DFT results

compound & space group & case & functional & remark & result \\
\hline
PtCu$_{3}$ & I4/mmm & (100) slab, 9.3 Å slab & PBEsol & doubtful & near-Fermi-level density of states (DOS, window half-width ≈ 0.2 eV) 0.306 states/eV per atom \\
LaMnF$_{5}$ & C2/c & neutral F vacancy defect (next to 1 La and 1 Mn), 28-atom supercell, referenced to the pure elements & HSE06 & not the ground state & defect formation enthalpy ΔH$_{f}$ 6.33 eV \\
Mn$_{2}$V$_{2}$O$_{7}$ & P$\bar{1}$ & neutral vanadium antisite on the Mn site, periodic cell with 66 atoms & HSE12 & - & calculated E$_{LUMO}$ − E$_{HOMO}$ 1.658 eV; net spin magnetization integrated over the cell 58 Bohr magnetons; largest local magnetic moment (spin contribution) 4.575 Bohr magnetons \\
MgGdAg & P$\bar{6}$2m & - & PBEsol & not the ground state & compression modulus 59 GPa \\
Ru$_{2}$CoAl$_{3}$ & P4/mmm & - & HSE06 & doubtful: it includes the strain energy of another functional's geometry & heat of formation -0.70 eV per atom \\
RuFeIr$_{3}$ & - & thin (001)-oriented layer, thickness t ≈ 10 Å (ordered-cell indices), Pt substitution at the outermost Ir sites & PBEsol & - & workfunction 5.30 eV \\
MgCu$_{2}$P$_{2}$O$_{8}$ & P1 & neutral P antisite on the Cu site (site 2 of 2), periodic cell with 26 atoms & PBEsol & - & net spin magnetization integrated over the cell 0.000 Bohr magnetons; largest local magnetic moment (spin contribution) 0.596 Bohr magnetons \\
MgAg2InF7 & Imma & Hg substituting for In, 1 in 4 & r2SCAN & - & substitution energy E$_{sub}$ 5.14 eV \\
SrBi$_{2}$O$_{4}$ & C2/m & substitutional Pd impurity at the Bi site (site 2 of 2), x_Pd = 12.5% & rVV10 & - & net spin magnetization integrated over the cell 1 Bohr magnetons; largest local magnetic moment (spin contribution) 0.371 Bohr magnetons \\
CaIrPtSi$_{2}$ & P4/nmm & (100) slab, 6.1 Å slab & HSE06 & - & calculated band gap 0.00 eV \\
GeSi$_{7}$ & P2/c & neutral Si vacancy defect (site 2 of 4), 32-atom host supercell, Si-rich regime & LDA & doubtful: it includes the strain energy of another functional's geometry & defect formation enthalpy ΔH$_{f}$ 3.83 eV \\
anti-K2NiF4-type K$_{4}$OBr$_{2}$ & - & neutral H at an interstitial site, periodic cell with 35 atoms & HSE06 & - & calculated E$_{LUMO}$ − E$_{HOMO}$ 0.000 eV \\
AuIn & - & thin (001)-oriented layer, approx. thickness 13 Å, Pd instead of the outermost In & r2SCAN & - & workfunction 4.40 eV \\
CoAuSn$_{2}$ & P$\bar{3}$m1 & substitutional Cu impurity at the Au site, x_Cu = 25% & PBEsol & - & near-Fermi-level density of states (DOS, window half-width ≈ 0.4 eV) 0.613 states/eV per atom \\
In$_{5}$Ga$_{2}$P$_{3}$Sb$_{4}$ & Cm & neutral interstitial In, periodic cell with 42 atoms & r2SCAN & doubtful & net spin magnetization integrated over the cell 0.000 Bohr magnetons; largest local magnetic moment (spin contribution) 0.000 Bohr magnetons \\
Sr$_{2}$Pt$_{4}$AlGe$_{3}$ & P$\bar{4}$m2 & - & HSE06 & - & near-Fermi-level density of states (DOS, window half-width ≈ 0.4 eV) 0.432 states/eV per atom \\
AgF$_{2}$H & R$\bar{3}$m & neutral F vacancy defect, periodic cell with 32 atoms & r2SCAN & - & mean outward NN displacement Δr around the defect -0.100 Å; greatest distance moved by any host atom 0.537 Å \\
BeZn$_{2}$Te$_{3}$ & P3m1 & (11$\bar{2}$0) slab, 8.4 Å slab & SCAN & - & electron affinity χ 3.15 eV \\
Nb$_{3}$MoRu & C2/c & substitutional W impurity at the Mo site, sublattice concentration 1/6 & optB88-vdW & - & near-Fermi-level density of states (DOS, window half-width ≈ 0.4 eV) 0.588 states/eV per atom \\
HfZrPd$_{12}$In$_{2}$ & I4/mmm & - & r2SCAN & - & near-Fermi-level density of states (DOS, window half-width ≈ 0.4 eV) 0.365 states/eV per atom; ΔE$_{mix}$ vs. P4/mmm HfPd$_{6}$In and P4/mmm ZrPd$_{6}$In -0.055 meV atom⁻¹ \\
BaRh$_{2}$In & R$\bar{3}$m & (11$\bar{2}$0) slab, 11.5 Å slab & BEEF-vdW & - & calculated band gap 0.00 eV \\
AuSnSb & F$\bar{4}$3m & substitutional Bi impurity at the Sb site, sublattice concentration 1/8 & AM05 & - & near-Fermi-level density of states (DOS, window half-width ≈ 0.4 eV) 0.378 states/eV per atom \\
Cs$_{2}$KCdF$_{6}$ & C2/m & neutral O at an interstitial site, periodic cell with 30 atoms & PBEsol & - & near-Fermi-level density of states (DOS, window half-width ≈ 0.4 eV) 0.611 states/eV per atom \\
AlB2-type ScB2 & P6/mmm & Sb substituting for Sc, 1 in 8 & LDA & doubtful: it includes the strain energy of another functional's geometry & substitution energy E$_{sub}$ 5.20 eV \\
Ta$_{4}$VGe$_{3}$ & I4/mcm & - & HSE06 & doubtful: it includes the strain energy of another functional's geometry & heat of formation -0.49 eV per atom \\
melilite Sr$_{2}$CoGe$_{2}$O$_{7}$ & - & neutral O vacancy defect (next to 2 Ge), 48-atom supercell, referenced to the pure elements & r²SCAN+rVV10 & doubtful: it includes the strain energy of another functional's geometry & defect formation enthalpy ΔH$_{f}$ 3.89 eV \\
Sc$_{2}$Pd$_{4}$ZnIn & R$\bar{3}$m & substitutional Ag impurity at the In site, sublattice concentration 1/4 & PBEsol & - & near-Fermi-level density of states (DOS, window half-width ≈ 0.4 eV) 0.557 states/eV per atom \\
CaMn$_{2}$Bi$_{2}$ & P2$_{1}$/m & - & r2SCAN & not the ground state & average distance from Ca to its 6 nearest neighbors 3.271 Å \\
Ti4NbRu5 & P4/mmm & (110) surface, 6.5 Å film & PBEsol & - & specific surface energy 2.75 J/m2 \\
BaAlSnH & P3m1 & - & mTASK & - & harmonic average of the effective mass of holes over crystal directions 0.189 m₀ \\
TiTcCoSn & F-43m & (110) surface, 6.5 Å film & r2SCAN & - & specific surface energy 2.13 J/m2 \\
LiSnBr$_{3}$ & P2$_{1}$/m & (010) slab, 4.3 Å slab & PBEsol & - & ionisation energy 6.18 eV \\